DFT results

HSE12s+SOC predicts that PdMoV2 (110) (space group P4/mmm) (4.3 Å thin film) has a calculated band-gap energy of 0.0 eV.

r2SCAN meta-GGA predicts that a (001) film of DySe (about 12 Å thick) has a calculated band-gap energy of 0.0 eV.

r2SCAN meta-GGA predicts that Al4RuCoTaTi (space group Pmm2) has a calculated band-gap energy of 0.0 eV.

MS1 gives Ni2HfAs2 (11-20) (space group P-3m1) (3.9 Å thin film) a calculated band-gap energy of 0.0 eV.

TM gives Si3Ge5 (space group Cm) a calculated band-gap energy of 0.3 eV.

SOGGA predicts that Pt2La2SbP (11-20) (space group P3m1) (6.6 Å thin film) (remark: doubtful: the gap is so narrow that the bands may be crossed or inverted) has a calculated band-gap energy of 0.1 eV.

HSE12s predicts that double perovskite IrZnLa2O6 (010) (11.5 Å thin film) has a calculated band-gap energy of 1.8 eV.

HSE06 hybrid DFT predicts that FeRuLa2Si4 (010) (space group Amm2) (4.2 Å thin film) has a calculated band-gap energy of 0.0 eV.

vdW-DF-cx gives RhTi2 (110) (space group I4/mmm) (4.3 Å thin film) a calculated band-gap energy of 0.0 eV. Measurements on bulk RhTi2 (phase not stated) find a band gap of 0 eV (a metal, no gap).

HSE06 hybrid DFT gives ZnCuNiRh (110) (space group F-43m) (10.2 Å thin film) a calculated band-gap energy of 0.0 eV.

HSE06 hybrid DFT gives the (100) surface of V5Ru2 (space group C2/m) (4.6 Å film) a calculated band-gap energy of 0.0 eV.

evGW0@PBEsol gives Zn2CdMgTeSe3 (space group Pm) a calculated band-gap energy of 1.2 eV.